Computed values

KLiMnCl6 in P312 by PBEsol+SOC -> largest local magnetic moment (spin contribution) 2.853 Bohr magnetons, highest atom-resolved orbital moment m_L in absolute value 0.000 Bohr magnetons